ordered K0.5Li0.5I [P4/mmm] / DFT-PBEsol (remark: doubtful: the cell and its end members may not have kept one structure) / energy of mixing from KI and LiI in the Fm-3m structure: 107.2 meV/atom